Q: What does DFT (PBEsol) give for Sr2HfZrO6 in Amm2?
A: The ρ is 6.431 g/cc, the nearest-neighbor distance averaged over all atoms is 2.159 angstrom, the unit cell dimension a is 8.222 angstrom, the lattice parameter b is 5.810 angstrom, the cell length c is 5.848 angstrom and the mean Zr-site bond distance (CN = 4) is 2.050 angstrom.

Q: What does PBE+D3(BJ) give for ordered InSe0.625S0.375 in P3m1?
A: The calculated minimum direct band gap is 0.454 eV.

Q: What does DFT (LDA) give for a free-standing 2D crystal of ordered In0.5Ga0.5Te (remark: without LO-TO splitting)?
A: The highest phonon wavenumber at q = 0 (without LO–TO splitting) is 252 cm^-1.

Experimentally, AsGa (F-43m) has a bulk modulus of 75.3 GPa (293 K).
Q: What does PBE+D4 give for ZB AsGa?
A: The B0 is 70 GPa.

Q: What does DFT (PBE) give for AlCHfNb in P-6m2 (P-6m2 ordered phase, 0% dissimilar pairs)?
A: The density of states within about 0.4 eV of the Fermi energy is 0.378 states/eV per atom.

Q: What does DFT (PBE) give for BCoFe in Amm2 (uniaxially strained by +1.5% along [100])?
A: The unit cell dimension a is 7.203 angstrom, the lattice parameter b is 4.196 angstrom, the cell length c is 7.062 angstrom, the ρ is 7.816 g/cc, the nearest-neighbor distance averaged over all atoms is 2.099 angstrom and the shortest Fe nearest-neighbour distance is 2.143 angstrom.

Q: What does DFT (PBEsol) give for LaO6Sc2Y in P-3m1 (remark: doubtful)?
A: The harmonic mean of the directional hole effective masses is 1.616 m_0.

Q: What does DFT (PBEsol) give for AgInI2 in I4/mcm (+1% biaxial strain in the (110) plane)?
A: The strain energy Es is 0.762 meV per atom and the ⟨σ∥⟩ (tension positive) is 0.391 GPa.

Experiment gives BFe (Pnma) a formation enthalpy of -17 kcal/mol (298 K).
Task: estimate the DFT (PBE) result for BFe in I41/amd.
Answer: formation enthalpy -0.37 eV per atom

Q: What does DFT (PBEsol) give for BaPd2 in Fd-3m (on the lattice of CaPd2)?
A: The B0 is 155 GPa.

Q: What does DFT (LDA) give for Mo6NiS8 in R-3 (at 12 GPa)?
A: The density of states within about 0.4 eV of the Fermi energy is 0.556 states/eV per atom and the largest atomic spin magnetic moment is 0.000 μ_B.

Task: estimate the DFT (r2SCAN) result for Ba3O14Si4V2 in C2.
Answer: largest atomic spin magnetic moment 1.950 μ_B